1. P4mm BaTiO3(100) on P4/nmm ThOS(001): r2SCAN+rVV10 work of separation 0.862 J/m², shortest distance across 2.60 Å
2. P4/nmm BiOI(001) on Cmc21 SrBi2Ta2O9(100): r2SCAN+rVV10 work of separation 0.259 J/m², shortest distance across 3.34 Å, interface dipole -0.457 eV